compound; space group; experiment; functional; result
ferroelectric lithium niobate; R3c, no. 161; shear modulus = 68 GPa, Young's modulus = 170 GPa, C11 = 203 GPa (single crystal, constant field), C12 = 53 GPa (single crystal, constant field), C13 = 75 GPa (single crystal), C33 = 251.7 GPa (trigonal, single crystal, 293 K, ultrasonic); MACE-MPA-0 (machine-learned potential); "shear modulus (Hill average) 43.51 GPa; Young's modulus (Hill average) 113.1 GPa; elastic constant C11 171.0 GPa; elastic constant C12 58.21 GPa; elastic constant C13 50.80 GPa; elastic constant C33 186.8 GPa"
ZrTiGeSi3; C222, no. 21; -; PET-OMat-S (machine-learned potential); "shear modulus (Hill average) 85.76 GPa; Young's modulus (Hill average) 207.9 GPa; highest zone-centre vibration of the computed cell 380.4 cm⁻¹"
magnesium metagermanate; Cm, no. 8; MgGeO3 (ilmenite structure, R-3): longitudinal speed of sound = 7.97 km/s (polycrystal), transverse speed of sound = 4.21 km/s (polycrystal); rigid-ion Morse (force field); "shear modulus (Hill average) 58.58 GPa; Young's modulus (Hill average) 154.0 GPa; Poisson's ratio (Hill average) 0.314; longitudinal speed of sound in a polycrystal 6.993 km/s; transverse speed of sound in a polycrystal 3.639 km/s; elastic Debye temperature 547.1 K"
Ni2ScLuSb2; R3m, no. 160; -; PBEsol; "shear modulus (Hill average) 69.86 GPa; Young's modulus (Hill average) 173.1 GPa; elastic constant C11 202.2 GPa; elastic constant C12 62.63 GPa; elastic constant C13 67.30 GPa"